Q: What does PET-OMat-S (machine-learned potential) give for NiInBi (P63mc)?
A: The C44 is 29.51 GPa, the VRH Poisson's ratio is 0.324, the isotropic aggregate VP is 3.190 km s⁻¹, the polycrystalline transverse sound velocity is 1.627 km s⁻¹ and the θD from elastic constants is 191.3 K.

Task: estimate the GGA-PBEsol result for hexagonal CuCaSi2 (P6_3/mmc, no. 194).
Answer: C44 38.70 GPa, VRH Poisson's ratio 0.313, isotropic aggregate VP 5.654 km s⁻¹, polycrystalline transverse sound velocity 2.951 km s⁻¹ and θD from elastic constants 375.9 K